DFT results

Mn2GaGe (I4mm), (110) facet, 3.8 Å thick film by r2SCAN => electron work function 4.51 eV
LuZn2 (Imma), (110) surface, 3.7 Å film by PBEsol => electron work function 3.61 eV
Mg3PdGa2Al3 (P-62m), (10-10) facet, 5.9 Å thick film by rev-vdW-DF2 => electron work function 4.09 eV
MnFe3 (P4/mmm), (110) facet, 5.9 Å thick film by r2SCAN (remark: doubtful: the cells may be in different spin or electronic states, so their differences needn't come from the stated change) => electron work function 4.84 eV
SrAgO2 (C2/m), (110) facet, 8.6 Å thick film by r2SCAN => electron work function 5.66 eV
Sr2NiCu (R3m), (11-20) surface, 4.2 Å film by HISS => electron work function 2.83 eV
CsRu2As2 (I4/mmm), (101) facet, 7.7 Å thick film by r2SCAN => electron work function 3.82 eV
BaZn2InSn, (100)-oriented film, ≈9-Å-thick layer with the outermost In substituted by Tl, indices in the ordered crystal's lattice basis by PBEsol => electron work function 3.59 eV